Calculations on an O vacancy with one H inside, in amorphous GaZnO (cation ratio Ga:Zn = 1:5) (q = +1, μ₃-H with r(Zn–H) = 1.66, 1.74, 2.12 Å and shortest r(O···H) = 2.80 Å) with r2SCAN (remark: a learned potential made the glass; this method's wavenumbers just missed their lab check) yield a wavenumber of the stiffest harmonic H mode of 1474 cm^-1 and a Bader net charge on hydrogen of -0.44 e.